trigonal In2AlN3 [P3m1], neutral missing N atom (site 2 of 6), 36-atom supercell, elemental reference states | PBEsol (remark: doubtful) | formation energy 1.38 eV
Y7Pt3 [P63mc], neutral C interstitial, 40-atom cell, Pt-rich | HSE06 (remark: doubtful: it includes the strain energy of another functional's geometry) | formation energy -0.57 eV
cubic Ti6Al2O [Fm-3m], neutral missing Ti atom, 36-atom supercell, elemental reference states | HSE06 (remark: doubtful: it includes the strain energy of another functional's geometry) | formation energy 2.82 eV
Hf2Zr2S5Te3 [P1], neutral Te vacancy (site 3 of 3), 24-atom cell, from the pure elements | vdW-DF3-opt2 (remark: doubtful: it includes the strain energy of another functional's geometry) | formation energy 2.97 eV
triclinic In4Al3P4As3 [P1], neutral P antisite on the In site (site 4 of 4), 28-atom supercell, elemental reference states | rev-vdW-DF2 (remark: doubtful: it includes the strain energy of another functional's geometry) | formation energy 2.05 eV
tetragonal RhPdCu6 [P4/mmm], neutral missing Pd atom, 32-atom supercell, elemental reference states | HSE06 (remark: doubtful: it includes the strain energy of another functional's geometry) | formation energy 1.75 eV
monoclinic NaBaScSi2O7 [P2_1/m], neutral missing O atom (site 2 of 5), 24-atom supercell, elemental reference states | r2SCAN+rVV10 | formation energy 6.29 eV
triclinic TaW5Mo3 [P-1], neutral missing Mo atom (site 3 of 4), 36-atom supercell, elemental reference states | HSE06 (remark: doubtful: it includes the strain energy of another functional's geometry) | formation energy 4.42 eV
triclinic ScZr4N [P-1], neutral native Zr interstitial, 36-atom supercell, elemental reference states | r2SCAN | formation energy 2.69 eV
In6P3As2Sb [P1], neutral In vacancy (site 6 of 6), 36-atom cell, from the pure elements | SevenNet-0 (machine-learned potential) | formation energy 1.61 eV
tetragonal Sr4Au3Bi [I4/mmm], neutral Bi antisite on the Sr site, 32-atom supercell, elemental reference states | HSE06 (remark: doubtful: it includes the strain energy of another functional's geometry) | formation energy 1.06 eV
C2BiO3 [C2/m], neutral C vacancy, 36-atom cell, from the pure elements | MACE-MPA-0+D3(BJ) (machine-learned potential) | formation energy 0.12 eV
tetragonal BaPtAl6 [P4/mmm], neutral missing Al atom (9-fold site), 32-atom supercell, elemental reference states | PET-MAD-S 1.6 (machine-learned potential) | formation energy 2.17 eV
orthorhombic Co2NiCu5 [Pmm2], neutral missing Ni atom, 32-atom supercell, elemental reference states | PBEsol | formation energy 1.31 eV
cubic ScCoCuSn [F-43m], neutral Co antisite on the Sc site, 32-atom supercell, elemental reference states | SevenNet-0 (machine-learned potential) | formation energy 2.38 eV
trigonal Hf3Pt2S3Se7 [P3m1], neutral missing Hf atom (site 1 of 3), 45-atom supercell, elemental reference states | PET-OMAD-S+D3(BJ) (machine-learned potential) | formation energy 6.39 eV
tetragonal SrTe2 [I4/mcm], neutral missing Te atom, 48-atom cell, Te-rich growth conditions | PET-MAD-S 1.6 (machine-learned potential) | formation energy 1.13 eV
tetragonal Au4Ag [I4/mmm], neutral Ag antisite on the Au site (next to 4 Ag and 8 Au), 25-atom cell, Ag-rich growth conditions | PBEsol | formation energy -0.09 eV
ZrPtSe4 [C2/m], neutral Li interstitial, 36-atom cell, from the pure elements | PET-OMat-S+D3(BJ) (machine-learned potential) | formation energy -1.68 eV
monoclinic ordered Hf0.25Ti0.75O2 [Cm], neutral missing O atom (site 5 of 8), 36-atom supercell, elemental reference states | SevenNet-0 (machine-learned potential) | formation energy 5.37 eV
SnGeSi4N8 [I-4], neutral Ge interstitial, 28-atom cell, from the pure elements | HSE06 | formation energy 7.57 eV
trigonal Ga2BP3 [P3m1], neutral missing P atom (next to 3 B and 1 Ga), 24-atom supercell, elemental reference states | PET-OMat-S+D3(BJ) (machine-learned potential) | formation energy 2.87 eV
orthorhombic ordered Sr0.25Ca0.75Ag [Pmm2], neutral missing Ag atom (next to 2 Ag, 5 Ca and 2 Sr), 32-atom supercell, elemental reference states | r2SCAN+SOC (remark: doubtful: it includes the strain energy of another functional's geometry) | formation energy 0.79 eV
monoclinic InGa3Al4As8 [Pm], neutral missing As atom (site 6 of 8), 64-atom supercell, elemental reference states | r2SCAN+D4 (remark: doubtful: it includes the strain energy of another functional's geometry) | formation energy 4.70 eV
rhombohedral MgNi2AsO6 [R3], neutral native Mg interstitial, 40-atom supercell, elemental reference states | PBEsol | formation energy -1.71 eV
tetragonal Rb2NbSeCl5 [I4mm], neutral missing Rb atom, 36-atom supercell, elemental reference states | SevenNet-l3i5 (machine-learned potential) | formation energy 3.31 eV
orthorhombic Sc6Ru5Co [Immm], neutral missing Sc atom (next to 2 Co and 6 Ru), 24-atom supercell, elemental reference states | AM05 (remark: doubtful: it includes the strain energy of another functional's geometry) | formation energy 5.23 eV
TiTa5W6 [C2/m], neutral O interstitial, 24-atom cell, from the pure elements | r2SCAN | formation energy -2.83 eV
tetragonal RuPt2NiAl4 [I4/mmm], neutral Ni antisite on the Ru site, 32-atom supercell, elemental reference states | HSE06 (remark: doubtful: it includes the strain energy of another functional's geometry) | formation energy 1.04 eV
Zr2Sb [I4/mmm], neutral Zr vacancy (5-fold site), 30-atom cell, Zr-rich | GAM (remark: doubtful: it includes the strain energy of another functional's geometry) | formation energy 2.57 eV
Zr3S2Se4, neutral missing Se atom (site 2 of 2) in a sheet, 27-atom supercell, elemental reference states | HSE06 (remark: doubtful: it includes the strain energy of another functional's geometry) | formation energy 3.20 eV
CsScS2 [R3m], neutral S vacancy (site 2 of 2), 28-atom cell, from the pure elements | r2SCAN | formation energy 4.73 eV